formula  symmetry  system  theory  sum of Mg atomic spin populations [electrons]  sum of Nb atomic spin populations [electrons]  sum of O atomic spin populations [electrons]
MgO  Fm-3m  Nb-for-Mg substitution, q = +1, S = 1, ~D4h symmetry  HSE  0.06  1.50  0.44